Simulation summary

| crystal | symmetry | system | theory | remark | result |
|---|---|---|---|---|---|
| RuTi | Pm-3m | Rh migration by the vacancy mechanism, on Ru's site, paired with a vacancy of Ru, rich limits set by the pure elements or spontaneous vacancies, ignoring other compounds | optB86b-vdW on r2SCAN geometries | the same calculation in r2SCAN missed its lab check; an upper bound; diffusion in real samples may be far faster | Ru-rich activation energy for diffusion via equilibrium vacancies 6.65 eV; Ti-rich activation energy for diffusion via equilibrium vacancies 5.12 eV |
| initially bare monoclinic HfO2(-111), after adding 10.7 HF per nm² | - | one impact of a neutral 25 eV Ar atom, normal incidence at 0 K, aimed 0.1 Å off the highest Hf, the path missing an F 1.5 Å above the top by 1.08 Å and a second F 0.9 Å above the top by 1.79 Å | PBEsol on r2SCAN geometries | not checked against measurements; a longer run might end differently; one trajectory, not a mean | net energy change of the relaxed slab plus any departed species at rest, relative to the pristine slab and the free projectile 2.62 eV |
| the reaction Ru(C2H5)Cp(CO)2(g) + 71/12 O3(g) → Ru(s) + 9 CO2(g) + 13/4 H2(g) + 7/4 H2O(g) | - | - | ωB97M-V with measured sublimation enthalpies | this method missed its lab check | ΔH(298 K) of reaction -49.53 eV |
| amorphous In-Ga-Zn-O (In:Ga:Zn = 3:1:2) | - | H atom (neighbours Zn at 1.67 Å (which has 3 O), In at 1.87 Å (5 O); nearest O at 2.31 and 2.60 Å) at an O vacancy with one H 4.0 Å away (charge -1; as H on metal; the missing O was bonded to 2 In and 2 Zn; the metals nearest to the vacant site are In at 1.3 Å, In at 1.7 Å, In at 2.8 Å, Zn at 3.8 Å and Ga at 3.8 Å) | LAK on r2SCAN geometries | such values missed their lab check, which had only other elements; a learned potential made the glass; metals trap two of the electrons, and in HSE06 such forms are almost never as stable as charge +1 | ²H quadrupole coupling constant C_Q 0.077 MHz; η (EFG) 0.16 |